{"compound": "Ba₂MoO₄", "space_group": "#139", "system": "neutral oxygen vacancy (VO) (next to 2 Mo), relative to the pure elements, supercell of 35 atoms", "method": "TM", "remark": "doubtful: it includes the strain energy of another functional's geometry", "defect formation energy [eV]": 5.96}
{"compound": "cubic STO", "system": "silicon dopant on a titanium site (SiTi), substituted fraction x = 1/8", "experiment": "undoped SrTiO3 (perovskite, Pm-3m): band gap = 3.25 eV (indirect)", "method": "r²SCAN", "computed width of the largest electronic gap close to EF [eV]": 2.215, "computed HOMO-LUMO gap [eV]": 2.215}
{"compound": "CsRb₃Pt₂Bi₄", "space_group": "#38", "method": "r²SCAN", "remark": "doubtful", "directional harmonic mean hole mass ⟨1/mh*⟩⁻¹ [m_0]": 1.198}
{"compound": "MoCo3Si2Ge2", "space_group": "P1", "method": "PBEsol", "N(E) within ~0.4 eV of EF [states/eV per atom]": 0.805, "enthalpy of mixing ΔH_mix from the R3 end members MoCo₃Si₄ and MoCo₃Ge₄ [meV/atom]": 9.073}
{"compound": "Ca₃SnSe₄", "space_group": "#123", "system": "(110) slab, 11.8 Å thick", "method": "HSE06", "electron affinity χ [eV]": 2.47}
{"compound": "Pt₂S₂SeTe", "space_group": "#8", "system": "neutral selenium vacancy (VSe) (site 1 of 2), relative to the pure elements, supercell of 36 atoms", "method": "MS-PBEl", "remark": "doubtful: it includes the strain energy of another functional's geometry", "defect formation energy [eV]": 1.60}
{"compound": "Mg₃NiO₄", "space_group": "#65", "method": "MACE-MPA-0 (machine-learned potential)", "volume per atom [Å3/atom]": 9.7}
{"compound": "Ti₂NbMn₃", "space_group": "#123", "system": "vanadium dopant on a titanium site, substituted fraction x = 1/8", "method": "r²SCAN", "remark": "doubtful", "substitution energy [eV]": 0.03}